DFT results

Within HSE, Hf8Sn(100) surface in I4/mmm, tetragonal (9.5 Å film) is found to have a near-Fermi-level density of states (DOS, window half-width ≈ 0.2 eV) of 0.754 states/eV per atom.